## Mo (110), bare, tricarbonyl(trimethylenemethane)ruthenium adsorbed on a full inhibitor layer of acetylacetone (enol) (bound by Hacac → C5H7O2* + ½ H2; 3.3 per nm²), less one molecule per cell,, 1.54 nm² cell
optB88-vdW//r2SCAN+rVV10 results
remark: not checked against measurements; it binds more strongly between the inhibitors
ΔE_ads for the molecularly adsorbed state (negative = stable): -0.65 eV

## gaseous ClOF⁺, doublet, cation of: fluorooxochlorine
ωB97X-D3(BJ) results
harmonic normal-mode frequency no. 1 of 3 counted from the lowest: 416 cm-1
harmonic normal-mode frequency no. 2 of 3 counted from the lowest: 856 cm-1
harmonic normal-mode frequency no. 3 of 3 counted from the lowest: 1156 cm-1

## wurtzite GaN doped with Zr (6.25% of cation sites), charge-compensated by cation vacancies (2.08% of cation sites), stress-free, one quasi-random Ga44Zr3N48 cell, single domain
DFT-PBEsol results
remark: the same calculation in r2SCAN+rVV10 missed its lab check
piezoelectric tensor component d33: 3.7 pm/V
piezoelectric tensor component d31: -1.7 pm/V
piezoelectric tensor component d15: -3.7 pm/V
clamped-film piezoelectric coefficient d33,f along c: 2.74 pm/V

## OH-terminated α-cristobalite SiO2(101), 4.9 single SiOH/nm², reaction O-Mo(NtBu)2(NMe2)* + H → O-Mo(NtBu)2* + HNMe2 (ligand's removal by a hydrogen atom; following O-H* + Mo(NtBu)2(NMe2)2 → O-Mo(NtBu)2(NMe2)* + HNMe2; the grafted Mo is bonded to one O of the surface), 1.63 nm² cell
transition-state theory on rev-vdW-DF2//r2SCAN+rVV10 results
remark: not checked against measurements; the surface has already gained unpaired spins
log10[k(100 °C)/s⁻¹], starting from the adsorbed state: 9.7
log10[k(200 °C)/s⁻¹], starting from the adsorbed state: 10.4
log10[k(300 °C)/s⁻¹], starting from the adsorbed state: 10.9
log10[k(400 °C)/s⁻¹], starting from the adsorbed state: 11.2

## gaseous Si2H6S (SMILES [SiH3]S[SiH3]), from the crystal with space group Pbcn, 8 formula units per primitive cell
rev-vdW-DF2 results
permanent dipole moment: 0.82 D
lowest harmonic frequency ω_min: 27 cm-1
average length of the Si–S bonds: 2.148 Å

## C2H6 adsorbed on Si-terminated MnP-type RhSi(011) (axes b < a < c)
optB88-vdW//rev-vdW-DF2 results
remark: the same calculation in rev-vdW-DF2 missed its lab check
adsorption energy ΔE_ads (exothermic negative): -0.32 eV
formation energy with CH4(g) and H2(g) as reference states: 0.39 eV

## a-HfO2 slab with 6.7 surface OH per nm², reaction O-[C4H12NSi]* + HfCp2Me2 → O-Hf(C5H5)2Me* + [C4H12NSi]Me (HfCp2Me2 = bis(cyclopentadienyl)dimethylhafnium) at a full inhibitor layer of bis(dimethylamino)dimethylsilane (bound by SiMe2(NMe2)2 + H* → SiC4H12N* + C2H7N; 1.7 per nm²), 1.19 nm² cell, gas at 10 Pa
transition-state theory on rev-vdW-DF2//r2SCAN+rVV10 results
remark: not checked against measurements; a higher saddle may lie on the way; from a constrained structure, not a true saddle; one patch of a glass that a learned potential made; with estimated vibrations
common logarithm of the net per-site reaction rate in s⁻¹ at 150 °C, competition from other reactions ignored: -37.4
common logarithm of the net per-site reaction rate in s⁻¹ at 250 °C, competition from other reactions ignored: -30.8
common logarithm of the net per-site reaction rate in s⁻¹ at 350 °C, competition from other reactions ignored: -26.3

## amorphous In-Ga oxide (In:Ga = 2:1), O atom (bonded to 2 In and 1 Ga; 3.22 Å from the defect) at interstitial H (charge -1; as H on metal; nearest metals In at 1.9 Å, In at 2.0 Å, In at 2.4 Å, Ga at 2.7 Å and Ga at 3.2 Å)
HSE06 on r2SCAN geometries results
remark: such values missed their lab check; a learned potential made the glass; usually not the lowest form at this charge
NQCC C_Q for ¹⁷O: 3.47 MHz

## perovskite-type CaTiO3 in which magnesium replaces 1 of the titanium atoms and lanthanum replaces 2 of the calcium atoms in 8 formula units, lowest arrangement found, stress-free, space group P1
r2SCAN+rVV10 results
remark: not checked against measurements
average bond length at the Ca sites: 2.487 Å
shortest nearest-neighbour bond length at Ca sites: 2.316 Å
Ca effective coordination number: 7.6
largest deviation of Ca from its ideal lattice site: 0.31 Å
average bond length at the La sites: 2.537 Å
shortest nearest-neighbour bond length at La sites: 2.326 Å

## bixbyite In2O3, O_i, charge -1, spin 1/2, about C1 symmetry, nucleus: In with 7 O at 2.18 to 2.43 Å, 2.43 Å from the atom with the most spin
PBEsol on HSE06 geometries results
remark: this charge is never the stable one
indium-115 quadrupole coupling constant eQV_zz/h: 117 MHz
atomic spin population (Voronoi partitioning): -0.003 electrons

## a-Al2O3 slab with 7.2 surface OH per nm², trimethylaluminium adsorbed on a full inhibitor layer of acetic acid (bound by AcOH + OH* → C2H3O2* + H2O; 5.4 per nm²), less one molecule per cell,, 1.11 nm² cell
r2SCAN+rVV10 results
remark: one patch of a glass that a learned potential made; the reference layer relaxed to a lower form; the slab has a lower form
minimum Al(molecule)–O(inhibitor) distance: 1.93 Å
z(Al, precursor) − z(top heavy atom, undisturbed layer): -0.5 Å
Bader charge of the adsorbate: 0.02 e

## Ru (0001), bare, methoxo(methyl)bis(methylcyclopentadienyl)hafnium adsorbed on a full inhibitor layer of bis(dimethylamino)dimethylsilane (bound by SiMe2(NMe2)2 → SiC6H17N2* + ½ H2; 1.9 per nm²), less one molecule per cell,, 1.57 nm² cell
transition-state theory on rev-vdW-DF2//r2SCAN+rVV10 results
remark: not checked against measurements; with estimated vibrations
E_a(molecular desorption, 250 °C) in the Arrhenius rate law: 1.28 eV
lg(k_des/s⁻¹), molecular desorption, T = 150 °C: 6.1
lg(k_des/s⁻¹), molecular desorption, T = 250 °C: 9.0
lg(k_des/s⁻¹), molecular desorption, T = 350 °C: 11.0

## TiN (space group Fm-3m), Mo_Ti, rich limits set by the pure elements or spontaneous vacancies, ignoring other compounds
optB86b-vdW on r2SCAN geometries results
remark: not checked against measurements
dissolution energy of Mo from bulk Mo (Ti-rich): 2.09 eV
dissolution energy of Mo from bulk Mo (N-rich): -0.43 eV

## B33 HfPt (space group Cmcm), r2SCAN structure, axes a < c < b
hybrid DFT (HSE06) results
remark: the lattice has imaginary phonons at 295 K in one or more functionals
Sharvin conductance per unit area through the (111) plane: 0.473 ×10¹⁵ S/m²

## amorphous oxide of In and Zn in the atomic ratio 1:3, Zn atom (neighbours O at 1.94, 1.99, 2.01 and 2.09 Å; H at 2.18 Å; nearest metal Zn at 2.69 Å; 2.18 Å from the defect) at interstitial H (charge 0; as H on metal; nearest metals Zn at 1.9 Å, Zn at 2.2 Å, Zn at 2.7 Å, Zn at 2.7 Å and Zn at 2.9 Å)
DFT (r2SCAN) results
remark: a learned potential made the glass; the isotropic part lacks core polarization; this form is never the stable one in HSE06
⁶⁷Zn Fermi contact coupling constant: -26.0 MHz
principal value of A(⁶⁷Zn) with the smallest magnitude: -23.6 MHz
principal ⁶⁷Zn hyperfine coupling constant of intermediate magnitude: -25.6 MHz
principal ⁶⁷Zn HFCC (largest in magnitude): -28.7 MHz

## hydrogenated amorphous silicon nitride (SiN:H) with 20% H (modelled as Si44N62H26), one Ne atom, at one cell's bottleneck, in a ring of 9 Si and 9 N atoms, centred 1.43 Å from the nearest atom of the undisturbed glass, closest contact Ne to H 1.96 Å
r2SCAN+rVV10 results
remark: the glass is a bond-switching model
distance covered in the barrier-crossing hop: 4.5 Å
maximum net host-atom displacement Δr_max for the jump: 0.2 Å
ΔE‡ for that one hop from the shallower to the deeper site (coarser settings): 0.73 eV
energy barrier for that single jump from its lower-energy side at coarser settings: 0.92 eV